Simulation summary

Q: What does transition-state theory on r²SCAN+rVV10 give for a single Cu adatom at a B-type step on Cu(111) with Ta in every other edge site (remark: this method missed its lab check on barriers; the adatom is metastable, as it's lower once it enters or rearranges the surface; the added element's arrangement is assumed; only a scale, as the barrier is under 3 kT)?
A: The hop frequency per pathway on the terrace at 25 °C is 4.1e+11 s⁻¹, the hop frequency per pathway on the terrace at 100 °C is 5.6e+11 s⁻¹, the hop frequency per pathway on the terrace at 250 °C is 8.2e+11 s⁻¹ and the hop frequency per pathway on the terrace at 400 °C is 1e+12 s⁻¹.

Q: What does transition-state theory on r²SCAN+rVV10 give for a single Ir adatom at a B-type step on Ir(111) with Si in every other edge site (remark: this method missed its lab check on barriers; the adatom is metastable, as it's lower once it enters or rearranges the surface; the added element's arrangement is assumed)?
A: The hop frequency per pathway on the terrace at 25 °C is 2.1e+06 s⁻¹, the hop frequency per pathway on the terrace at 100 °C is 3.6e+07 s⁻¹, the hop frequency per pathway on the terrace at 250 °C is 9.1e+08 s⁻¹ and the hop frequency per pathway on the terrace at 400 °C is 5.5e+09 s⁻¹.

Task: estimate the transition-state theory on RPBE with r²SCAN+rVV10's prefactor result for a single Ta adatom at a close-packed step of W(110) (remark: the same calculation in r2SCAN+rVV10 missed its lab check on barriers).
Answer: hop frequency per pathway on the terrace at 25 °C 0.45 s⁻¹, hop frequency per pathway on the terrace at 100 °C 150 s⁻¹, hop frequency per pathway on the terrace at 250 °C 110000 s⁻¹ and hop frequency per pathway on the terrace at 400 °C 4.2e+06 s⁻¹

Task: estimate the transition-state theory on r²SCAN+rVV10 with PBEsol's prefactor result for a single Rh adatom at an A step (with a square microfacet), with Ru in every second site of its edge, of Rh(111) (remark: this method missed its lab check on barriers; the slab's magnetism may be an artefact; the added element's arrangement is assumed).
Answer: hop frequency per pathway on the terrace at 25 °C 2.3e+09 s⁻¹, hop frequency per pathway on the terrace at 100 °C 9.5e+09 s⁻¹, hop frequency per pathway on the terrace at 250 °C 4.8e+10 s⁻¹ and hop frequency per pathway on the terrace at 400 °C 1.2e+11 s⁻¹